{"formula": "lithium niobium oxide (LiNb10O18)", "sg": "P21/c", "case": "(001) surface plane, outermost layer half a layer of O, subsurface O, Nb, half a layer of O, Nb, 2 O, Nb, O, O, O, Nb, O, Nb, Li, Nb, O, Nb, O, O, O, Nb, 2 O, Nb and 2 O", "xc": "r²SCAN", "outer atoms move out from slab middle (O) [Å]": -0.03}
{"formula": "intermetallic SmZnTl(20-23)", "sg": "P63/mmc", "case": "outermost layer half a layer of Sm, subsurface Zn", "xc": "r²SCAN", "outer atoms move out from slab middle (Sm) [Å]": -0.31}